First-principles data

Calculations on the Mg_Al–B_Al center in wurtzite AlN [P63mc] (charge +1, spin 1, about Cs symmetry, nucleus: Al with 4 N at 1.87 to 1.91 Å, 6.03 Å from the atom with the most spin) with DD-PBE0 on HSE06 geometries (remark: the isotropic part lacks core polarization) yield an isotropic ²⁷Al HFCC of -13.1 MHz and a b(²⁷Al) = (A∥ − A_iso)/2 of 0.83 MHz.
Calculations on interstitial Au in alpha-Al2O3 [R-3c] (charge 0, spin 1/2, about C1 symmetry, nucleus: Al with 5 O at 1.77 to 1.99 Å, 2.41 Å from the atom with the most spin) with DD-PBE0 on HSE06 geometries (remark: this charge is never the stable one; the isotropic part lacks core polarization) yield an isotropic ²⁷Al HFCC of 69.7 MHz and a b(²⁷Al) = (A∥ − A_iso)/2 of 4.70 MHz.